Q: What does HSE06 give for Rb$_2$MoI$_2$Cl$_4$ (I4/mmm)?
A: The largest sphere-integrated Mo moment magnitude is 1.38 Bohr magnetons.